We ran MACE-MPA-0 (machine-learned potential) on RhCr in R-3m (remark: not the ground state) and found that its Debye temperature from elastic constants is 475.3 K.
When LiAu6V in P4/mmm is calculated with PBEsol+DMFT, the largest local d moment surviving at long times in the paramagnet is 3.285 Bohr magnetons and the largest equal-time local magnetic moment of any d shell is 3.452 Bohr magnetons.
We ran DFT-r2SCAN on AlGa3AsSb3 in R3m and found that its theoretical density is 5.102 g cm⁻³, its average nearest-neighbor distance is 2.583 Å, its a-axis lattice constant is 4.273 Å, its unit-cell parameter c is 41.76 Å and its average distance from the As site to its 4 nearest neighbors is 2.546 Å.
We ran DFT-PBEsol on MnPb4Se4Te in I-4 (remark: doubtful: the gap is so narrow that the bands may be inverted) and found that its CBM effective mass is 0.25 m_e.
We ran DFT-r2SCAN on ZnPb4Te5 in C2/m and found that its mean atomic volume is 32.9 Å^3/atom.
We ran AM05 on Mn4NiAl5 in P4/mmm and found that its D(E) averaged from about 0.2 eV below to about 0.2 eV above EF is 0.518 states/eV per atom, its spin polarisation of the electronic states near the Fermi level is -34.44 % and its maximum spin magnetic moment on a single atom is 2.213 Bohr magnetons.
We ran DFT-HSE06 on paraelectric TaLiO3 (applied [0001]–[1-100] shear of +6.75%) and found that its average nearest-neighbor distance is 1.963 Å, its shortest bond length from O to its first coordination sphere is 1.957 Å and its longest O–neighbour distance in the first coordination sphere is 2.016 Å.
We ran DFT-HSE06 on chalcopyrite SnCdP2 in I-42d (+2% biaxial strain in (100), no Poisson relaxation) and found that its calculated band gap is 1.02 eV. When unstrained SnCdP2 (chalcopyrite, I-42d) is measured, the band gap is 1.17 eV (298 K, direct).